DFT results

With r²SCAN+rVV10, we obtain for a single adatom of Ag at a step of type A (square microfacet) on Pd(111) (remark: the slab's magnetism may be an artefact) an adsorption energy difference between the foot of the step and the terrace (step minus terrace, negative if the step is favored) of -0.675 eV.